transition-state theory on r2SCAN+rVV10 gives TiCl4 adsorbed on a full inhibitor layer of acetic acid (bound by AcOH + OH* → C2H3O2* + H2O; 3.4 per nm²) on amorphous SiO2 with 4.1 OH/nm² (lateral cell area: 1.45 nm²) (remark: not checked against measurements; one patch of a glass that a learned potential made; the slab has a lower form; with estimated vibrations) an Arrhenius activation energy of molecular desorption at 250 °C of 0.84 eV, a lg(A/s⁻¹) for desorption of the undissociated molecule, T = 250 °C of 17.6, a 150 °C rate constant for desorption as the intact molecule, as log10(k/s⁻¹) of 7.7, a 250 °C rate constant for desorption as the intact molecule, as log10(k/s⁻¹) of 9.6 and a 350 °C rate constant for desorption as the intact molecule, as log10(k/s⁻¹) of 10.9.
rev-vdW-DF2 with HSE06 band edges predicts that a Na_i center in t-ZrO2 (chemical potentials referenced to the elemental phases) (remark: a lower state may be missing; not checked against measurements) has a formation energy with the Fermi level at midgap of 1.33 eV and an energetically most favorable charge state, Fermi level halfway between VBM and CBM of 1 e.